{"formula": "TiTaSi2", "sg": "R-3m", "case": "(11-20) surface, 3.6 Å film", "xc": "DFT-r2SCAN", "D(E) averaged from about 0.2 eV below to about 0.2 eV above EF [states/eV per atom]": 0.531}
{"formula": "W2MoS5Te", "sg": "Cm", "case": "2D sheet, number of layers: 2", "xc": "PBE+D3(BJ)", "harmonic mean of the directional hole effective masses [m_e]": 1.354}
{"formula": "Ge7Si", "sg": "Amm2", "case": "neutral Ge-on-Si antisite, 32-atom cell, Ge-rich", "xc": "PET-OMAD-S (machine-learned potential)", "defect formation energy [eV]": 0.00}
{"formula": "MnNiP (010)", "sg": "Pnma", "case": "3.4 Å thin film", "xc": "DFT-PBE", "work function [eV]": 4.45}